Simulation summary

HSE06 run on Si₂GeSn in P4̄m2, #115, -2.4% (001) biaxial strain finished: computed bandgap energy = 0.73 eV
PET-OMat-S (machine-learned potential) run on Ir₃Ag₂Cu in P3m1, #156 finished: elastic stiffness coefficient c44 = 41.41 GPa, isotropic Poisson ratio (VRH) = 0.335, speed of sound (longitudinal, polycrystalline) = 4.239 km s⁻¹, polycrystalline shear wave velocity = 2.112 km s⁻¹, Debye temperature from elastic wave velocities = 285.5 K
LDA run on In₂CN in R3̄m, #166 finished: elastic stiffness coefficient c13 = 95.81 GPa, elastic stiffness coefficient c33 = 271.5 GPa, elastic stiffness coefficient c44 = 77.83 GPa, isotropic Poisson ratio (VRH) = 0.280, speed of sound (longitudinal, polycrystalline) = 5.687 km s⁻¹, polycrystalline shear wave velocity = 3.146 km s⁻¹
PBEsol run on Ca₂MgH₄P₂O₁₀ in P1̄, #2, +2% (001) biaxial strain finished: conduction-band effective mass = 0.47 m_0
PBEsol run on Nb2O5 in Pmmn, -2% uniaxial strain along [001] (remark: without LO-TO splitting) finished: top zone-centre optical mode = 967 1/cm; vs experimental value: unstrained Nb2O5 (H, P2/m): highest zone-centre phonon = 995 cm⁻¹ (298 K)
HSE06 run on Al₄PAs₂Sb in P3m1, #156 finished: computed smallest direct gap = 1.127 eV
PBE run on Zn3Si2GeN6 in P31m, -0.8% uniaxial strain along [11-20] finished: strain energy Es = 0.516 meV per atom, uniaxial tensile stress (negative in compression) = -1.796 GPa
PBEsol run on Na2V3Cl8 in R-3m (remark: not the ground state) finished: net magnetization = 0.69 μ_B/atom